Relaxed structures from a DFT study of the reaction N-Zr(C5H5)(NMe2)2* + N2H4 → N-Zr(C5H5)(NMe2)(NHNH2)* + HNMe2 (co-reactant's ligand exchange; following N-H* + ZrCp(NMe2)3 → N-Zr(C5H5)(NMe2)2* + HNMe2; the grafted Zr is bonded to one NH of the surface) on β-Si3N4(0001) with 6.0 NH2 and 6.0 NH per nm²

They can include metastable forms, forms that only their symmetry keeps from distorting, and reference structures, such as a clean host or a free molecule. Many lattices were held, and may come from another functional. Learned potentials proposed many of the starting structures, and made any amorphous part.

A slab (9 C, 65 H, 73 N, 45 Si and 1 Zr atoms), relaxed in r2SCAN+rVV10 with the first 60 atoms held:
193
Lattice="13.1581 0 0 -6.5791 11.3953 0 0 0 27.5" pbc="T T F"
H 10.907 0.976 6
H 6.859 1.361 6
H 1.971 1.461 6
H 4.328 4.775 6
H 0.28 5.159 6
H 8.55 5.26 6
H -2.251 8.573 6
H 6.859 8.958 6
H 1.971 9.058 6
H 4.546 1.866 6.36
H -0.657 2.727 6.36
H 9.268 3.005 6.359
H -2.033 5.664 6.36
H 5.922 6.525 6.36
H 2.69 6.803 6.359
H 4.546 9.463 6.36
H -0.657 10.323 6.36
H -3.89 10.602 6.359
N 8.772 0 7.197
Si 10.487 0.212 7.197
Si 7.731 1.378 7.197
Si 1.52 2.207 7.197
N -0.203 2.392 7.197
N 4.609 2.426 7.197
N 8.752 2.779 7.197
N 2.193 3.798 7.197
Si 3.908 4.011 7.197
Si 1.152 5.177 7.197
Si 8.099 6.006 7.197
N -1.97 6.225 7.197
N 6.376 6.19 7.197
N 2.173 6.577 7.197
N -4.386 7.597 7.197
Si -2.672 7.809 7.197
Si 7.731 8.975 7.197
Si 1.52 9.804 7.197
N -0.203 9.989 7.197
N 4.609 10.023 7.197
N -4.406 10.375 7.197
N 4.386 0 8.649
N 10.985 1.02 8.649
N 1.97 1.372 8.649
N 6.782 1.406 8.649
Si 5.059 1.591 8.649
Si -1.152 2.42 8.649
Si 9.251 3.586 8.649
N -2.193 3.798 8.649
N 4.406 4.818 8.649
N 0.203 5.205 8.649
N 8.549 5.171 8.649
Si -1.52 5.39 8.649
Si 5.427 6.218 8.649
Si 2.672 7.384 8.649
N 4.386 7.597 8.649
N -2.173 8.617 8.649
N 1.97 8.969 8.649
N 6.782 9.003 8.649
Si 5.059 9.188 8.649
Si -1.152 10.017 8.649
Si -3.908 11.183 8.649
N 8.774 -0.001 10.13
Si 10.495 0.201 10.1
Si 7.74 1.39 10.098
Si 1.505 2.214 10.097
N -0.22 2.396 10.097
N 4.61 2.411 10.09
N 8.762 2.791 10.094
N 2.188 3.802 10.131
Si 3.909 4 10.098
Si 1.153 5.193 10.12
Si 8.086 6.007 10.1
N -1.953 6.209 10.103
N 6.363 6.193 10.089
N 2.179 6.591 10.094
N -4.382 7.597 10.128
Si -2.661 7.793 10.103
Si 7.739 8.983 10.1
Si 1.503 9.805 10.098
N -0.222 9.989 10.097
N 4.621 10.013 10.094
N -4.402 10.39 10.094
N 6.79 1.413 11.546
Si 5.071 1.584 11.547
N 4.415 4.8 11.543
Si 5.417 6.206 11.547
Si 2.678 7.401 11.549
N 1.948 8.969 11.548
Si -3.922 11.205 11.548
N 10.993 1.005 11.554
N 1.952 1.386 11.551
Si -1.162 2.412 11.559
Si 9.247 3.607 11.554
N 0.227 5.234 11.6
N 8.533 5.177 11.55
Si -1.495 5.391 11.573
N 4.393 7.601 11.634
N -2.168 8.592 11.561
N 6.797 9.013 11.553
Si 5.08 9.186 11.554
Si -1.17 10.001 11.558
N -2.189 3.802 11.658
N -2.201 11.392 11.652
N -0.149 2.428 12.949
N 4.568 2.452 12.924
N 8.75 2.718 12.925
N 6.419 6.213 12.924
N 2.222 6.53 12.938
N -0.163 10.022 12.945
N 4.566 10.052 12.936
N -4.443 10.334 12.925
Si 10.462 0.222 13.005
Si 7.718 1.364 13.006
Si 1.554 2.23 13.01
Si 3.913 4.028 13.011
Si 8.109 5.998 13.022
N -2.018 6.246 12.963
Si -2.696 7.816 13.027
Si 7.713 8.95 13.022
Si 1.536 9.805 13.004
Si 1.166 5.194 13.086
N 2.206 3.811 13.178
N 8.763 7.593 13.173
N 2.182 11.393 13.165
H 4.174 1.821 13.621
H 9.498 2.679 13.618
H -0.497 3.104 13.628
H -2.488 5.621 13.625
H 2.997 6.482 13.601
H 6.055 6.848 13.632
H 4.146 9.418 13.617
H -0.464 10.757 13.59
H -3.777 10.468 13.676
N 10.896 1.135 14.406
N 6.718 1.285 14.418
N 2.12 1.387 14.42
N 4.36 4.896 14.414
N 8.658 5.151 14.404
H -0.592 5.777 14.434
N 6.74 8.883 14.441
N 2.12 8.966 14.394
H 11.885 1.321 14.485
H 8.342 4.197 14.514
H 1.818 8.002 14.467
N -2.203 8.586 14.495
H -1.299 9.045 14.458
H 6.071 2.049 14.567
H 5.335 5.061 14.615
N 0.298 5.283 14.582
H 6.066 9.609 14.631
H 1.668 0.515 14.66
H -2.873 9.169 14.976
H 2.204 1.99 15.229
H 3.794 4.699 15.236
H 10.524 0.782 15.278
H 7.223 1.058 15.265
H 8.686 5.65 15.291
H 7.175 8.511 15.274
H 1.984 9.461 15.266
H -0.11 2.091 15.686
H -2.485 7.087 15.933
H 0.054 7.911 15.968
H 2.528 6.966 16.146
H 10.996 3.637 16.469
H 4.166 6.444 16.468
C -0.206 2.598 16.633
Zr 0.613 5.019 16.635
N -2.429 6.336 16.625
C 3.139 6.404 16.859
N 2.673 5.026 16.997
C 0.168 8.049 17.048
C -1.28 3.408 17.054
N 9.418 6.092 17.16
H 1.06 8.677 17.22
H -1.768 6.613 17.349
H 4.616 4.297 17.376
H -0.706 8.633 17.39
H 9.409 5.144 17.524
H 1.728 2.095 17.599
C 0.79 2.631 17.632
N 0.275 6.777 17.73
C 3.609 4.297 17.823
H 3.114 6.941 17.821
H 9.217 6.71 17.943
H 3.308 3.258 17.954
C -0.95 3.929 18.334
C 0.325 3.442 18.693
H 3.708 4.748 18.826
H -1.56 4.601 18.924
C 0.369 6.975 19.157
H 1.207 7.642 19.421
H 0.868 3.666 19.601
H -0.543 7.445 19.571
H 0.525 6.029 19.68

A slab (9 C, 65 H, 73 N, 45 Si and 1 Zr atoms), relaxed in r2SCAN+rVV10 with the first 60 atoms held:
193
Lattice="13.1581 0 0 -6.5791 11.3953 0 0 0 27.5" pbc="T T F"
H 10.907 0.976 6
H 6.859 1.361 6
H 1.971 1.461 6
H 4.328 4.775 6
H 0.28 5.159 6
H 8.55 5.26 6
H -2.251 8.573 6
H 6.859 8.958 6
H 1.971 9.058 6
H 4.546 1.866 6.36
H -0.657 2.727 6.36
H 9.268 3.005 6.359
H -2.033 5.664 6.36
H 5.922 6.525 6.36
H 2.69 6.803 6.359
H 4.546 9.463 6.36
H -0.657 10.323 6.36
H -3.89 10.602 6.359
N 8.772 0 7.197
Si 10.487 0.212 7.197
Si 7.731 1.378 7.197
Si 1.52 2.207 7.197
N -0.203 2.392 7.197
N 4.609 2.426 7.197
N 8.752 2.779 7.197
N 2.193 3.798 7.197
Si 3.908 4.011 7.197
Si 1.152 5.177 7.197
Si 8.099 6.006 7.197
N -1.97 6.225 7.197
N 6.376 6.19 7.197
N 2.173 6.577 7.197
N -4.386 7.597 7.197
Si -2.672 7.809 7.197
Si 7.731 8.975 7.197
Si 1.52 9.804 7.197
N -0.203 9.989 7.197
N 4.609 10.023 7.197
N -4.406 10.375 7.197
N 4.386 0 8.649
N 10.985 1.02 8.649
N 1.97 1.372 8.649
N 6.782 1.406 8.649
Si 5.059 1.591 8.649
Si -1.152 2.42 8.649
Si 9.251 3.586 8.649
N -2.193 3.798 8.649
N 4.406 4.818 8.649
N 0.203 5.205 8.649
N 8.549 5.171 8.649
Si -1.52 5.39 8.649
Si 5.427 6.218 8.649
Si 2.672 7.384 8.649
N 4.386 7.597 8.649
N -2.173 8.617 8.649
N 1.97 8.969 8.649
N 6.782 9.003 8.649
Si 5.059 9.188 8.649
Si -1.152 10.017 8.649
Si -3.908 11.183 8.649
N 8.772 0 10.13
Si 10.493 0.201 10.098
Si 7.739 1.391 10.1
Si 1.505 2.211 10.099
N -0.221 2.396 10.096
N 4.612 2.412 10.091
N 8.762 2.793 10.097
N 2.189 3.801 10.129
Si 3.91 3.999 10.099
Si 1.154 5.191 10.117
Si 8.086 6.008 10.101
N -1.956 6.21 10.1
N 6.363 6.192 10.093
N 2.18 6.591 10.095
N -4.384 7.597 10.127
Si -2.664 7.795 10.099
Si 7.738 8.986 10.1
Si 1.504 9.804 10.098
N -0.22 9.991 10.094
N 4.616 10.011 10.093
N -4.401 10.389 10.093
N 6.791 1.419 11.549
Si 5.072 1.587 11.55
N 4.417 4.799 11.547
N 4.379 0.001 11.645
N 10.99 1.007 11.552
N 1.948 1.377 11.55
Si -1.162 2.412 11.558
Si 9.245 3.607 11.558
N 0.225 5.231 11.591
N 8.533 5.179 11.555
Si -1.495 5.392 11.567
Si 5.419 6.203 11.554
Si 2.672 7.398 11.555
N 4.39 7.596 11.642
N -2.168 8.599 11.552
N 1.948 8.97 11.55
N 6.791 9.016 11.551
Si 5.074 9.182 11.552
Si -1.17 10.008 11.552
Si -3.92 11.199 11.556
N -2.191 3.804 11.66
N -0.149 2.426 12.944
N 4.583 2.453 12.936
N 8.742 2.734 12.94
N 6.417 6.196 12.941
N 2.207 6.525 12.946
N -0.169 10.02 12.936
N 4.551 10.049 12.93
N -4.422 10.327 12.937
Si 10.456 0.222 13
Si 7.713 1.372 13.013
Si 1.553 2.219 13.01
Si 3.914 4.023 13.012
Si 8.111 6.007 13.021
N -2.03 6.249 12.958
Si -2.695 7.835 13.012
Si 7.714 8.96 13.016
Si 1.525 9.815 13
Si 1.169 5.169 13.075
N 8.756 0.006 13.162
N 2.214 3.797 13.155
N 8.764 7.598 13.165
H 4.157 1.823 13.617
H 9.496 2.686 13.626
H -0.484 3.119 13.615
H -2.547 5.62 13.58
H 2.988 6.469 13.602
H 6.067 6.857 13.636
H 4.128 9.416 13.611
H -3.663 10.278 13.619
H -0.5 10.713 13.609
H -0.662 5.585 14.282
N 10.905 1.125 14.404
N 6.721 1.287 14.429
N 2.13 1.392 14.412
N 4.32 4.91 14.429
N 8.702 5.203 14.428
H 1.81 8.003 14.437
N -2.287 8.761 14.412
N 6.711 8.874 14.42
N 2.094 8.974 14.393
H 11.902 1.28 14.467
N 0.251 5.189 14.531
H 1.819 0.449 14.597
H 6.056 2.035 14.577
H 8.392 4.264 14.63
H -1.312 8.983 14.565
H 6.046 9.62 14.572
H 5.284 5.085 14.668
H 2.172 1.96 15.247
H 3.725 4.723 15.228
H 10.549 0.744 15.272
H 7.227 1.065 15.277
H 8.832 5.773 15.255
H -2.749 8.46 15.263
H 7.198 8.625 15.271
H 1.941 9.454 15.271
H -1.583 6.777 15.433
H -0.219 2.246 15.592
H 3.428 6.858 15.961
H 1.731 7.25 16.242
N -1.467 6.364 16.353
C -0.312 2.68 16.573
H 10.768 3.471 16.601
Zr 0.25 5.123 16.625
C 2.61 6.762 16.692
N 2.304 5.389 17.029
C -1.447 3.328 17.113
N -2.65 6.703 17.083
H 4.336 4.822 17.253
H -0.504 8.329 17.332
H 1.721 2.332 17.406
C 0.727 2.74 17.526
H -3.018 5.869 17.537
H 2.888 7.362 17.578
C 3.376 4.807 17.798
H -2.452 7.377 17.827
H 3.16 3.77 18.058
H 1.054 8.598 18.137
C 0.038 8.226 18.275
C -1.1 3.787 18.408
N 0.093 6.803 18.643
C 0.243 3.423 18.66
H 3.556 5.358 18.74
H -0.859 6.518 18.864
H -1.755 4.312 19.093
H -0.438 8.832 19.058
H 0.808 3.619 19.56
H 1.958 6.826 19.591
C 0.916 6.624 19.842
H 0.842 5.597 20.196
H 0.618 7.302 20.655

A slab (9 C, 65 H, 73 N, 45 Si and 1 Zr atoms), relaxed in r2SCAN+rVV10 with the first 60 atoms held:
193
Lattice="13.1581 0 0 -6.5791 11.3953 0 0 0 27.5" pbc="T T F"
H 10.907 0.976 6
H 6.859 1.361 6
H 1.971 1.461 6
H 4.328 4.775 6
H 0.28 5.159 6
H 8.55 5.26 6
H -2.251 8.573 6
H 6.859 8.958 6
H 1.971 9.058 6
H 4.546 1.866 6.36
H -0.657 2.727 6.36
H 9.269 3.005 6.359
H -2.033 5.664 6.36
H 5.922 6.525 6.36
H 2.689 6.803 6.359
H 4.546 9.463 6.36
H -0.657 10.323 6.36
H -3.89 10.602 6.359
N 8.772 0 7.197
Si 10.487 0.212 7.197
Si 7.731 1.379 7.197
Si 1.52 2.207 7.197
N -0.203 2.392 7.197
N 4.609 2.426 7.197
N 8.752 2.779 7.197
N 2.193 3.798 7.197
Si 3.908 4.011 7.197
Si 1.152 5.177 7.197
Si 8.099 6.006 7.197
N -1.97 6.225 7.197
N 6.376 6.191 7.197
N 2.173 6.577 7.197
N -4.386 7.597 7.197
Si -2.672 7.809 7.197
Si 7.731 8.975 7.197
Si 1.52 9.804 7.197
N -0.203 9.989 7.197
N 4.609 10.023 7.197
N -4.406 10.375 7.197
N 4.386 0 8.649
N 10.985 1.02 8.649
N 1.97 1.372 8.649
N 6.783 1.406 8.649
Si 5.059 1.591 8.649
Si -1.152 2.42 8.649
Si 9.251 3.586 8.649
N -2.193 3.799 8.649
N 4.406 4.818 8.649
N 0.203 5.205 8.649
N 8.549 5.171 8.649
Si -1.52 5.389 8.649
Si 5.427 6.218 8.649
Si 2.672 7.384 8.649
N 4.386 7.597 8.649
N -2.173 8.617 8.649
N 1.97 8.969 8.649
N 6.782 9.003 8.649
Si 5.059 9.188 8.649
Si -1.152 10.017 8.649
Si -3.908 11.183 8.649
N 8.773 0 10.131
Si 10.494 0.2 10.099
Si 7.738 1.389 10.1
Si 1.504 2.211 10.099
N -0.222 2.395 10.097
N 4.614 2.413 10.091
N 8.762 2.792 10.096
N 2.187 3.801 10.126
Si 3.908 3.998 10.097
Si 1.152 5.191 10.119
Si 8.085 6.007 10.1
N -1.96 6.21 10.095
N 6.363 6.191 10.094
N 2.176 6.591 10.093
N -4.383 7.596 10.134
Si -2.662 7.797 10.099
Si 7.739 8.987 10.101
Si 1.506 9.804 10.1
N -0.22 9.993 10.094
N 4.616 10.011 10.091
N -4.398 10.389 10.094
N 4.411 4.799 11.541
Si 5.07 9.176 11.547
N 10.993 1.002 11.554
N 1.948 1.38 11.551
N 6.795 1.424 11.554
Si 5.074 1.595 11.555
Si -1.159 2.409 11.562
Si 9.249 3.599 11.555
N 0.219 5.232 11.589
N 8.531 5.173 11.56
Si -1.496 5.39 11.557
Si 5.408 6.202 11.55
Si 2.664 7.394 11.555
N 4.383 7.593 11.635
N -2.164 8.603 11.551
N 1.949 8.97 11.552
N 6.789 9.015 11.551
Si -1.164 10.015 11.554
Si -3.918 11.205 11.555
N 4.382 0.006 11.651
N -2.191 3.802 11.659
N -0.153 2.417 12.949
N 4.578 2.468 12.936
N 8.761 2.725 12.945
N 6.409 6.212 12.937
N -2.058 6.253 12.934
N 2.189 6.527 12.941
N -0.158 10.031 12.938
N 4.556 10.034 12.929
N -4.422 10.328 12.932
Si 10.474 0.209 13.004
Si 7.724 1.362 13.015
Si 1.548 2.219 13.015
Si 3.896 4.037 13.01
Si 8.098 6.015 13.007
Si -2.707 7.846 13.008
Si 7.706 8.968 13.018
Si 1.538 9.802 13.013
Si 1.15 5.174 13.088
N 2.196 3.802 13.157
N 8.755 7.601 13.178
N 2.191 11.394 13.171
H -2.565 5.609 13.542
H 4.152 1.836 13.616
H 9.537 2.639 13.604
H -0.49 3.085 13.643
H 2.954 6.495 13.616
H 6.056 6.878 13.625
H 4.128 9.402 13.608
H -3.67 10.295 13.619
H -0.464 10.758 13.589
H -0.631 5.76 14.236
N 10.932 1.096 14.412
N 6.722 1.287 14.421
N 2.136 1.395 14.409
N 4.282 4.943 14.408
N -2.254 8.751 14.396
N 6.715 8.888 14.431
N 2.109 8.97 14.413
H 11.923 1.272 14.519
H 8.329 4.202 14.466
N 0.202 5.238 14.527
N 8.63 5.174 14.45
H 1.803 8.012 14.536
H -1.326 9.14 14.472
H 1.83 0.457 14.621
H 6.045 2.027 14.554
H 6.035 9.625 14.567
H 5.231 5.137 14.683
H 2.272 1.968 15.229
H 3.634 4.83 15.18
H 10.534 0.745 15.274
H 7.21 1.066 15.279
H 8.258 5.653 15.266
H -1.738 6.942 15.341
H -2.742 8.653 15.278
H 7.226 8.695 15.284
H 2.023 9.495 15.273
H -2.632 5.637 15.625
H 11.083 2.996 15.784
N -1.943 6.252 16.07
H -0.061 8.126 16.179
H 0.328 1.937 16.344
Zr 0.181 5.058 16.645
C -1.516 3.139 16.699
H 3.985 3.533 16.784
H 4.113 5.882 16.833
H 2.659 6.88 16.928
C -0.245 2.587 16.995
N 2.285 4.796 16.969
H 2.464 2.693 17.108
N -2.654 7.027 17.083
C 0.198 8.152 17.242
C 3.026 3.603 17.326
C 3.111 5.953 17.287
H 1.181 8.653 17.323
H -3.425 6.453 17.412
H -0.529 8.813 17.746
C -1.909 3.918 17.806
N 0.242 6.823 17.809
H 10.321 4.463 17.898
H -1.989 7.061 17.86
C 0.133 3.035 18.288
H 3.278 3.58 18.404
H 3.272 6.049 18.374
H 1.047 2.791 18.808
C -0.898 3.855 18.785
C 0.644 6.885 19.198
H 1.555 7.491 19.331
H 0.86 5.889 19.591
H -0.909 4.357 19.742
H -0.133 7.343 19.837

A slab (9 C, 65 H, 73 N, 45 Si and 1 Zr atoms), relaxed in r2SCAN+rVV10 with the first 60 atoms held:
193
Lattice="13.1581 0 0 -6.5791 11.3953 0 0 0 27.5" pbc="T T F"
H 10.907 0.976 6
H 6.859 1.361 6
H 1.971 1.461 6
H 4.328 4.775 6
H 0.28 5.159 6
H 8.55 5.26 6
H -2.251 8.573 6
H 6.859 8.958 6
H 1.971 9.058 6
H 4.546 1.866 6.36
H -0.657 2.727 6.36
H 9.269 3.005 6.359
H -2.033 5.664 6.36
H 5.922 6.525 6.36
H 2.689 6.803 6.359
H 4.546 9.463 6.36
H -0.657 10.323 6.36
H -3.89 10.602 6.359
N 8.772 0 7.197
Si 10.487 0.212 7.197
Si 7.731 1.379 7.197
Si 1.52 2.207 7.197
N -0.203 2.392 7.197
N 4.609 2.426 7.197
N 8.752 2.779 7.197
N 2.193 3.798 7.197
Si 3.908 4.011 7.197
Si 1.152 5.177 7.197
Si 8.099 6.006 7.197
N -1.97 6.225 7.197
N 6.376 6.191 7.197
N 2.173 6.577 7.197
N -4.386 7.597 7.197
Si -2.672 7.809 7.197
Si 7.731 8.975 7.197
Si 1.52 9.804 7.197
N -0.203 9.989 7.197
N 4.609 10.023 7.197
N -4.406 10.375 7.197
N 4.386 0 8.649
N 10.985 1.02 8.649
N 1.97 1.372 8.649
N 6.783 1.406 8.649
Si 5.059 1.591 8.649
Si -1.152 2.42 8.649
Si 9.251 3.586 8.649
N -2.193 3.799 8.649
N 4.406 4.818 8.649
N 0.203 5.205 8.649
N 8.549 5.171 8.649
Si -1.52 5.389 8.649
Si 5.427 6.218 8.649
Si 2.672 7.384 8.649
N 4.386 7.597 8.649
N -2.173 8.617 8.649
N 1.97 8.969 8.649
N 6.782 9.003 8.649
Si 5.059 9.188 8.649
Si -1.152 10.017 8.649
Si -3.908 11.183 8.649
N 8.774 0 10.131
Si 10.494 0.201 10.101
Si 7.739 1.39 10.1
Si 1.506 2.211 10.096
N -0.22 2.397 10.095
N 4.615 2.413 10.092
N 8.762 2.793 10.095
N 2.191 3.8 10.13
Si 3.912 3.999 10.1
Si 1.156 5.191 10.113
Si 8.085 6.007 10.099
N -1.958 6.209 10.099
N 6.361 6.193 10.091
N 2.179 6.591 10.094
N -4.385 7.597 10.133
Si -2.663 7.795 10.102
Si 7.738 8.987 10.102
Si 1.506 9.804 10.101
N -0.218 9.988 10.092
N 4.62 10.012 10.095
N -4.399 10.387 10.091
N 1.951 1.374 11.543
Si 5.413 6.21 11.548
N 10.996 1.004 11.556
N 6.793 1.421 11.551
Si 5.073 1.584 11.551
Si -1.16 2.412 11.557
Si 9.246 3.604 11.556
N 4.419 4.799 11.551
N 0.223 5.226 11.583
N 8.528 5.176 11.555
Si -1.496 5.389 11.565
Si 2.667 7.4 11.553
N 4.385 7.599 11.639
N -2.163 8.595 11.555
N 1.953 8.972 11.554
N 6.794 9.021 11.557
Si 5.073 9.185 11.557
Si -1.163 10.006 11.552
Si -3.913 11.197 11.55
N -2.196 11.393 11.639
N -2.192 3.801 11.658
N -0.147 2.427 12.938
N 4.568 2.444 12.935
N 8.753 2.722 12.936
N 6.414 6.234 12.93
N 2.202 6.516 12.938
N -0.155 10.031 12.925
N 4.554 10.045 12.941
N -4.402 10.322 12.933
Si 10.473 0.224 13.013
Si 7.719 1.36 13.012
Si 1.554 2.208 13.004
Si 3.909 4.018 13.012
Si 8.104 6.016 13.01
N -2.028 6.246 12.954
Si -2.684 7.831 13.021
Si 7.723 8.965 13.019
Si 1.537 9.808 13.016
Si 1.162 5.161 13.063
N 8.771 0.006 13.171
N 2.208 3.794 13.169
N -4.388 7.6 13.184
H 4.131 1.816 13.613
H 9.519 2.654 13.607
H -0.487 3.101 13.622
H -2.516 5.613 13.592
H 2.977 6.468 13.602
H 6.077 6.917 13.61
H 4.121 9.419 13.623
H -3.644 10.284 13.616
H -0.504 10.689 13.621
H -0.558 5.829 14.339
N 10.929 1.131 14.423
N 6.726 1.299 14.434
N 2.131 1.384 14.401
N 4.363 4.908 14.423
N 8.646 5.162 14.406
H 1.783 8 14.441
N -2.225 8.746 14.411
N 6.722 8.892 14.426
N 2.07 8.973 14.426
H 1.797 0.44 14.542
H 11.923 1.306 14.518
H 8.33 4.206 14.505
H 5.347 5.122 14.526
N 0.236 5.201 14.523
H 6.068 2.059 14.552
H -1.231 8.874 14.553
H 6.038 9.626 14.554
H 1.973 1.965 15.222
H 10.547 0.736 15.276
H 7.27 1.144 15.275
H 3.982 4.518 15.277
H 8.577 5.668 15.28
H -2.648 8.459 15.284
H 7.214 8.682 15.284
H 1.714 9.437 15.262
H 10.586 3.731 15.507
H 2.546 6.449 15.786
H -2.368 6.367 16.01
H -0.683 10.575 16.153
C -2.229 4.178 16.43
Zr 0.253 4.738 16.557
H -0.026 1.409 16.728
C -2.13 5.565 16.697
N 0.014 10.073 16.697
C 2.55 6.725 16.842
H 2.544 7.825 16.896
H 3.397 2.443 16.963
N 1.348 2.994 16.985
H 1.629 0.898 17.05
H 0.139 8.134 17.206
N -0.582 8.851 17.162
C 0.872 1.657 17.299
H 3.084 4.156 17.317
H 3.514 6.391 17.264
C 2.712 3.141 17.475
H 0.284 10.672 17.473
C -1.754 3.485 17.566
N 1.426 6.138 17.552
H 11.451 2.413 17.679
C -1.605 5.722 18.002
H -0.97 8.963 18.095
H 0.645 1.541 18.373
C -1.37 4.438 18.541
H -1.402 6.664 18.491
H 2.784 2.932 18.556
C 1.498 6.479 18.954
H 1.482 7.573 19.112
H 2.437 6.114 19.403
H -0.96 4.214 19.517
H 0.672 6.043 19.518

A slab (9 C, 65 H, 73 N, 45 Si and 1 Zr atoms), relaxed in r2SCAN+rVV10 with the first 60 atoms held:
193
Lattice="13.1581 0 0 -6.5791 11.3953 0 0 0 27.5" pbc="T T F"
H 10.907 0.976 6
H 6.859 1.361 6
H 1.971 1.461 6
H 4.328 4.775 6
H 0.28 5.159 6
H 8.55 5.26 6
H -2.251 8.573 6
H 6.859 8.958 6
H 1.971 9.058 6
H 4.546 1.866 6.36
H -0.657 2.727 6.36
H 9.269 3.005 6.359
H -2.033 5.664 6.36
H 5.922 6.525 6.36
H 2.689 6.803 6.359
H 4.546 9.463 6.36
H -0.657 10.323 6.36
H -3.89 10.602 6.359
N 8.772 0 7.197
Si 10.487 0.212 7.197
Si 7.731 1.379 7.197
Si 1.52 2.207 7.197
N -0.203 2.392 7.197
N 4.609 2.426 7.197
N 8.752 2.779 7.197
N 2.193 3.798 7.197
Si 3.908 4.011 7.197
Si 1.152 5.177 7.197
Si 8.099 6.006 7.197
N -1.97 6.225 7.197
N 6.376 6.191 7.197
N 2.173 6.577 7.197
N -4.386 7.597 7.197
Si -2.672 7.809 7.197
Si 7.731 8.975 7.197
Si 1.52 9.804 7.197
N -0.203 9.989 7.197
N 4.609 10.023 7.197
N -4.406 10.375 7.197
N 4.386 0 8.649
N 10.985 1.02 8.649
N 1.97 1.372 8.649
N 6.783 1.406 8.649
Si 5.059 1.591 8.649
Si -1.152 2.42 8.649
Si 9.251 3.586 8.649
N -2.193 3.799 8.649
N 4.406 4.818 8.649
N 0.203 5.205 8.649
N 8.549 5.171 8.649
Si -1.52 5.389 8.649
Si 5.427 6.218 8.649
Si 2.672 7.384 8.649
N 4.386 7.597 8.649
N -2.173 8.617 8.649
N 1.97 8.969 8.649
N 6.782 9.003 8.649
Si 5.059 9.188 8.649
Si -1.152 10.017 8.649
Si -3.908 11.183 8.649
N 8.776 0.001 10.136
Si 10.496 0.202 10.102
Si 7.739 1.39 10.101
Si 1.505 2.209 10.099
N -0.221 2.394 10.096
N 4.618 2.416 10.09
N 8.765 2.79 10.094
N 2.19 3.798 10.135
Si 3.91 4 10.101
Si 1.154 5.19 10.119
Si 8.082 6.006 10.098
N -1.959 6.209 10.094
N 6.359 6.192 10.092
N 2.176 6.591 10.096
N -4.386 7.596 10.134
Si -2.664 7.796 10.1
Si 7.737 8.987 10.101
Si 1.507 9.804 10.101
N -0.217 9.993 10.09
N 4.618 10.013 10.093
N -4.399 10.388 10.09
N 1.947 1.373 11.547
Si 5.403 6.211 11.546
N -2.165 8.604 11.548
Si -1.164 10.012 11.548
Si -3.911 11.199 11.548
N 4.385 0.005 11.638
N 11.002 1.002 11.563
N 6.796 1.424 11.555
Si 5.075 1.592 11.552
Si -1.151 2.412 11.565
Si 9.251 3.6 11.553
N 4.408 4.803 11.552
N 0.223 5.221 11.586
N 8.526 5.17 11.552
Si -1.491 5.388 11.554
Si 2.654 7.393 11.565
N 4.375 7.597 11.639
N 1.948 8.973 11.554
N 6.788 9.019 11.553
Si 5.068 9.178 11.551
N -2.188 3.8 11.663
N 4.56 2.456 12.928
N 8.767 2.711 12.932
N 6.411 6.243 12.921
N -2.053 6.255 12.922
N -0.16 10.029 12.927
N 4.549 10.034 12.937
N -4.392 10.3 12.918
Si 10.471 0.213 13.009
Si 7.72 1.358 13.019
Si 1.563 2.209 13.018
N -0.143 2.427 12.955
Si 3.898 4.032 13.02
Si 8.097 6.019 12.999
N 2.171 6.524 12.951
Si -2.691 7.842 13.01
Si 7.717 8.959 13.014
Si 1.528 9.803 13.014
Si 1.131 5.169 13.102
N 2.197 3.8 13.209
N 8.767 7.597 13.184
N 2.194 11.394 13.184
H -2.565 5.626 13.538
H 4.124 1.816 13.596
H 9.514 2.67 13.623
H -0.43 3.175 13.592
H 6.071 6.92 13.606
H 4.112 9.396 13.605
H -3.623 10.24 13.589
H -0.504 10.697 13.618
H 2.899 6.545 13.666
H -0.627 5.841 14.236
H 1.899 0.341 14.434
N 10.987 1.073 14.447
H 11.996 1.21 14.424
N 2.168 1.311 14.353
N 6.721 1.3 14.422
N 4.393 4.921 14.413
N 8.615 5.146 14.4
N -2.232 8.746 14.403
N 6.72 8.895 14.423
N 2.074 8.981 14.426
H 6.036 2.034 14.546
H 8.277 4.192 14.462
H 5.38 5.128 14.494
N 0.125 5.181 14.494
H -1.247 8.936 14.534
H 6.035 9.628 14.547
H 1.682 8.067 14.627
H 10.477 4.527 15.063
H 10.739 0.536 15.274
H 7.197 1.077 15.286
H 2.23 1.762 15.251
H 11.306 3.156 15.3
H 4.022 4.584 15.29
H 8.438 5.619 15.279
H -2.663 8.448 15.267
H 7.213 8.693 15.283
H 2.032 9.562 15.254
N -2.168 4.002 15.78
H 0.257 2.058 15.9
H -2.956 6.45 16.078
H 2.482 3.533 16.159
H 2.866 5.973 16.415
H 2.934 7.725 16.43
H 9.8 2.617 16.636
Zr -0.11 5.176 16.622
N 9.947 3.62 16.717
C 0.518 2.665 16.754
C 1.702 3.43 16.9
N 1.066 6.894 17.018
C 2.513 6.854 16.956
H 1.065 9.009 17.061
C -2.893 6.626 17.155
H -2.956 7.719 17.316
H 10.323 3.811 17.642
H 9.363 6.187 17.618
C 0.646 8.144 17.606
H -0.441 8.24 17.587
N -1.669 6.092 17.699
C -0.259 2.847 17.916
H 2.973 6.844 17.963
H -1.217 2.387 18.115
C 1.643 4.086 18.153
H 2.391 4.75 18.56
H 0.983 8.252 18.654
C 0.431 3.724 18.777
C -1.579 6.402 19.112
H -1.778 7.468 19.306
H -0.581 6.19 19.5
H 0.092 4.057 19.747
H -2.311 5.829 19.709
